Computed values

trigonal Cu<sub>5</sub>AgRu<sub>2</sub> (space group P3m1), +1.5% axial strain in the [0001] direction by PET-OMat-S (machine-learned potential) -> energy relative to the unstrained structure 1.842 meV per atom, uniaxial normal stress (compression negative) 2.969 GPa
orthorhombic NiIrFeNb (space group Pmmm), (001) plane strained biaxially by -4.5%, remaining dimensions unchanged by TPSS -> net magnetic moment μ 0.36 μB/atom
CdSc2CSn (space group P4/mmm) by BEEF-vdW -> V/N 19.2 Å^3/atom
triclinic C<sub>6</sub>H<sub>7</sub>FO<sub>3</sub> (space group P1), under 2 GPa pressure by HSE06+BSE -> E<sub>b</sub>^exc of the direct-exciton ground state 2.217 eV, n(589 nm) with excitonic effects 1.695
monoclinic BiCdO<sub>2</sub>F (space group P2<sub>1</sub>/m) by rev-vdW-DF2 -> computed minimum direct energy gap 2.772 eV
calcium ferrite-type Ti<sub>2</sub>NaO<sub>4</sub> by SevenNet-l3i5 (machine-learned potential) -> formation enthalpy -2.76 eV atom⁻¹
hexagonal Ga<sub>3</sub>Ag<sub>2</sub>Sr (space group P6/mmm) by PET-OMat-S (machine-learned potential) (remark: without LO-TO splitting) -> ω<sub>max</sub>(Γ) 190 cm⁻¹
tetragonal AlAg<sub>2</sub>BaSe<sub>4</sub> (space group I-42m) by PET-OMAD-S (machine-learned potential) (remark: without LO-TO splitting) -> ω<sub>max</sub>(Γ) 339 cm⁻¹
ScAl2SiNO (space group R-3m) by MACE-MPA-0 (machine-learned potential) (remark: doubtful: it relaxed to a cell whose proportions differ from the given one's by over 8%; without LO-TO splitting) -> ω<sub>max</sub>(Γ) 654 cm⁻¹
trigonal HgZn<sub>7</sub>Se<sub>7</sub>Te (space group P3m1), -1% axial strain in the [0001] direction by HSE06 -> V/N 24.5 Å^3/atom
tetragonal SnCdCu<sub>2</sub>Te<sub>4</sub> (space group I-42m), +1% axial strain in the [110] direction by PBEsol -> V/N 29.4 Å^3/atom
MgTi3Fe4 (space group R-3m) by r²SCAN (remark: doubtful) -> polycrystalline shear wave velocity 3.269 km/s, Debye temperature from elastic constants 446.5 K
tetragonal NbHf<sub>3</sub>O<sub>8</sub> (space group P-4m2), under biaxial strain of -1.5% in the (001) plane by r²SCAN (remark: doubtful) -> energy relative to the unstrained structure 10.23 meV per atom
orthorhombic Pt<sub>4</sub>RhCuTi<sub>6</sub> (space group Pmmm) by HSE06 -> computed bandgap 0.00 eV
TaTiAl10 (space group R-3), -0.5% biaxial strain in the (11-20) plane by MACE-MPA-0 (machine-learned potential) -> energy relative to the unstrained structure 0.566 meV per atom, mean in-plane normal stress in the tension-positive convention -1.168 GPa
monoclinic K<sub>4</sub>RbCsCl<sub>6</sub> (space group C2/m) by LDA -> hole effective mass m<sub>h</sub>* harmonically averaged over directions 1.492 m_e
21H-SiC (space group P3m1), -3% biaxial strain in the (0001) plane by PBEsol -> lowest optical phonon frequency at Γ (imaginary shown as negative) 43.56 cm⁻¹, mean electronic dielectric constant ε<sub>∞</sub> 7.079, isotropically averaged refractive index n(λ → ∞) 2.661, optical anisotropy Δn (n<sub>e</sub> − n<sub>o</sub>) 0.088 [measured: unstrained SiC (3C, F-43m): electronic permittivity = 6.52 (index squared extrapolated to zero photon energy, refractive index extrapolation); unstrained SiC (phase not stated): refractive index = 2.68, size of the birefringence = 0.043 (visible)]
Pt2Cu2Ga (space group R-3m) by PET-OMat-S (machine-learned potential) -> V/N 14.2 Å^3/atom
trigonal GaIn<sub>5</sub>As<sub>6</sub> (space group P3m1) by r²SCAN -> ρ 5.489 g/cc, avg. NN distance r<sub>NN</sub> 2.595 Å, a 4.259 Å, lattice parameter c 21.06 Å, As-site bond length averaged over the 4 nearest neighbours 2.617 Å
NbWAu8 (space group P4/m) by optB88-vdW -> N(E) within ~0.2 eV of E<sub>F</sub> 1.013 states/eV per atom
orthorhombic AlNb<sub>4</sub> (space group Fmmm) by LDA (VWN) -> computed bandgap 0.00 eV
InVF6 (space group Fm-3m) by AM05 (remark: doubtful: the average over energy may be far from the value at the Fermi level itself, and can even change the other way) -> N(E) within ~0.2 eV of E<sub>F</sub> 1.008 states/eV per atom
orthorhombic Al<sub>2</sub>In<sub>3</sub>As<sub>3</sub>Sb<sub>2</sub> (space group Imm2) by HSE06 -> computed bandgap 0.82 eV
hexagonal CrMo<sub>2</sub>N (space group P6<sub>3</sub>/mmc) by PBEsol -> formation enthalpy 0.07 eV atom⁻¹